Calculated properties

Crystal  System  Method  Remark  Si-Br distance at the transition state (a bond that the reaction forms) [Å]  O-H distance at the transition state (a bond that the reaction forms) [Å]  Scissile Br–H bond length in the transition structure [angstrom]  Scissile Si–O bond length in the transition structure [angstrom]
Si₀.₅Ge₀.₅(100) surface with OH on the Si atom and H on the Ge atom of every dimer, on alternating sides of the dimer row  etch step (*GeH)(*Si)2Si(OH) + HBr(g) → (*GeH)(*Si)2SiBr + H2O(g) (HBr replacing OH), initial coordination shell of Si: O at 1.66 Å, two Si at 2.35 and 2.36 Å, Ge at 2.47 Å, rupture of the 1.66 Å bond, supercell area 1.22 nm²  r2SCAN+rVV10  one random arrangement of the alloy  2.63  0.99  2.24  2.02